DFT results

crystal, symmetry, system, observed, method, remark, electron affinity [eV]
Ge₂SbInS₅, "P3m1, no. 156", "two-dimensional crystal, 2 layers", -, rVV10, doubtful, 4.80
zinc telluride ZnTe, "F-43m, no. 216", "(110) facet, 4.3 Å film", "ZnTe (zincblende, F-43m): electron affinity = 3.53 eV", SCAN, -, 2.92
In₆TeS₅, -, two-dimensional crystal, -, HSE06@PBE, doubtful, 4.08
GeSb₂Te₄, "R3m, no. 160", "two-dimensional crystal, 1 layer", -, rev-vdW-DF2, doubtful, 4.38
BiSbSeTe₂, "C2/m, no. 12", "two-dimensional crystal, 1 layer", -, PBE+D3(BJ), -, 4.34
Cd₃SeTe₂, "I-4m2, no. 119", "(100) facet, 6.7 Å film", -, hybrid DFT (HSE06), -, 3.59
WZ InP, -, "(10-10) facet, 14.4 Å film", "InP (zincblende, F-43m): electron affinity = 4.35 eV (300 K)", DFT (r2SCAN), -, 3.99
InAlAsSb, "R3m, no. 160", "(11-20) facet, 4.3 Å film", -, DFT-PBEsol, -, 3.71
ordered GaSe₀.₈₇₅S₀.₁₂₅, "Cm, no. 8", "two-dimensional crystal, 2 layers", -, PBE+D3(BJ), doubtful, 4.06
pyrite FeS2, Pa-3, "(001) surface, 10.7 Å film", -, PW91, doubtful, 4.34
indium arsenide InAs, -, "(10-10) thin film, about 8 Å thick", -, DFT-PBE, -, 4.14
Sb₂Se₃, "Pnma, no. 62", "two-dimensional crystal, 1 layer", Sb2Se3 (Pnma): electron affinity = 4.15 eV, hybrid DFT (HSE06), -, 4.19